Computed values

crystal  system  theory  remark  ²⁷Al isotropic hyperfine coupling constant [MHz]  axial part b of the aluminum-27 hyperfine interaction (A∥ = A_iso + 2b) [MHz]
w-aluminum nitride  titanium-zirconium pair (Ti_Al–Zr_Al), charge 0, spin 1, about Cs symmetry, nucleus: Al with 4 N at 1.88 to 1.92 Å, 3.0 Å from the atom with the most spin  HSE06  the ground state is unsure; the isotropic part lacks core polarization  8.99  0.52